crystal & space group & theory & result \\
\hline
CoMnGe & Pnma & r2SCAN meta-GGA & magnitude of the spin polarisation P at the Fermi energy 84 % \\
W$_4$BaB$_4$ & I-42m & r2SCAN meta-GGA & magnitude of the spin polarisation P at the Fermi energy 28 %; magnetic energy difference ΔE = E$_{other}$ − E$_{FM}$ (lowest-energy other order) -54 meV per magnetic atom \\